ωB97M-V/SMD//B3LYP-D4 run on the second transition state in the aqueous cleavage of the Si-O bond of Si(OH)-O at a corner of the cage Si4O6, whose other corners bear H (a cluster model of SiO2) by acid hydrolysis with H3O⁺, 3 further explicit waters, etchant at 1 mol/L, associative path; at this point: Si-O breaks and 2 H transfers finished: WBI of the Si–O bond to the leaving group = 0.40, IAO atomic charge at the Si centre = 1.89 e, q_IAO(leaving O) = -0.90 e